Calculated properties

Within transition-state theory on optB88-vdW//r²SCAN+rVV10, RuO4 adsorbed on a full inhibitor layer of octylphosphonic acid (bound by OctPO3H2 → PC8H18O3* + ½ H2; 5.4 per nm²), less one molecule per cell, on bare Cu(111) slab (1.48 nm² cell, gas at 10 Pa) (remark: not checked against measurements; it binds more strongly between the inhibitors; the reference layer relaxed to a lower form; with estimated vibrations) is found to have a log10 of the equilibrium fractional coverage by the intact molecule, ignoring reactions (250 °C) of -6.7. Within transition-state theory on r²SCAN+rVV10, the reaction O-H* + MoO2Cl2 → O-MoO2Cl* + HCl on (3 OH + 1 H₂O) per 4 top Ga atoms on GaN(0001) (1.05 nm² cell, gas at 10 Pa) (remark: not checked against measurements; other bonds change too; the polar slab has an unscreened field; the slab has a lower form) is found to have a Arrhenius activation energy of desorption of the gaseous product (250 °C) of 0.35 eV, a log10 of the prefactor of desorption of the gaseous product in s⁻¹ (250 °C) of 15.6 and a log10 of the rate constant of desorption of the gaseous product in s⁻¹ (250 °C) of 12.2. MoCl5 adsorbed on a full inhibitor layer of butanethiol (bound by BuSH → C4H9S* + H*; 3.6 per nm²), less one molecule per cell, on adsorbate-free (111) surface of CoSi₂ whose outermost trilayer is Si-Co-Si (1.10 nm² cell) was studied in transition-state theory on r²SCAN+rVV10 (remark: not checked against measurements; with estimated vibrations), where its Arrhenius activation energy of molecular desorption (400 °C) equals 2.50 eV, its log10 of the prefactor of molecular desorption in s⁻¹ (400 °C) equals 18.9, its log10 of the rate constant of molecular desorption in s⁻¹ (250 °C) equals -5.2, its log10 of the rate constant of molecular desorption in s⁻¹ (400 °C) equals 0.2 and its log10 of the rate constant of molecular desorption in s⁻¹ (550 °C) equals 3.5. Within transition-state theory on rev-vdW-DF2//r²SCAN+rVV10, the reaction MoCl5 → MoCl4* + Cl* on W(110), with half a layer of O in threefold hollows (2×1) (1.13 nm² cell, gas at 10 Pa) (remark: this method missed its lab check on sticking probabilities; an upper limit; no saddle was found) is found to have a log10 of the net rate per site in s⁻¹, ignoring competing reactions (150 °C) of 4.2, a log10 of the net rate per site in s⁻¹, ignoring competing reactions (250 °C) of 4.1, a log10 of the net rate per site in s⁻¹, ignoring competing reactions (350 °C) of 4.1 and a log10 of the net rate per site in s⁻¹, ignoring competing reactions (450 °C) of 4.1. Within r²SCAN+rVV10, the reaction O-[C4H12NSi]* + MoO2Cl2 → O-MoOCl2(O[C4H12NSi])* at a full inhibitor layer of bis(dimethylamino)dimethylsilane (bound by SiMe2(NMe2)2 + H* → SiC4H12N* + C2H7N; 1.7 per nm²) on amorphous HfO2 with 6.7 OH per nm² (1.19 nm² cell) (remark: an unconfirmed saddle; one patch of a glass that a learned potential made) is found to have a Bader charge of the reacting Si atom at the transition state of 3.07 e and a Bader charge of the reacting Mo atom at the transition state of 2.58 e. Within transition-state theory on rev-vdW-DF2//r²SCAN+rVV10, the reaction Mo(cht)(CO)2* + H2 → Mo(cht)(CO)(H2)* + CO on β-Si3N4(0001) with 6.0 OH and 6.0 NH per nm², carrying the product of Mo(cht)(CO)3 → Mo(cht)(CO)2* + CO (1.50 nm² cell, gas at 10 Pa) (remark: not checked against measurements; a lower path may exist; the precursor's own reaction is doubtful; the slab has a lower form) is found to have a log10 of the rate constant of the reaction from the adsorbed state in s⁻¹ (250 °C) of -5.1. Within transition-state theory on HSE06-D3(BJ)//r²SCAN+rVV10, the reaction SiMe3(NMe2) → SiC4H12N* + CH3* (SiMe3(NMe2) = (dimethylamino)trimethylsilane) on bare amorphous Al2O3 (1.11 nm² cell, gas at 10 Pa) (remark: r2SCAN+rVV10 missed its lab check on sticking probabilities; one patch of a glass that a learned potential made) is found to have a log10 of the rate constant of the reaction from the adsorbed state in s⁻¹ (250 °C) of 2.9, a log10 of the reverse rate constant in s⁻¹ (250 °C) of -2.7 and a log10 of the forward rate per site in s⁻¹, ignoring the reverse reaction (250 °C) of 2.9. The reaction [C10H22Si]H* + RuO4 → [C10H22Si]ORuO2(OH)* at a full inhibitor layer of (dimethylamino)dimethyl(octyl)silane (bound by SiMe2(nOct)(NMe2) + H* → SiC10H23* + C2H7N; 2.8 per nm²) on a-SiO₂ with a surface OH coverage of 4.1 per nm² (1.45 nm² cell) was studied in HSE06-D3(BJ)//r²SCAN+rVV10 (remark: not checked against measurements; its electronic state is in doubt; one patch of a glass that a learned potential made; the reference layer relaxed to a lower form; the slab has a lower form), where its transition-state energy (relative to the separated reactants) equals 0.45 eV and its activation barrier (from the adsorbed state) equals 1.08 eV.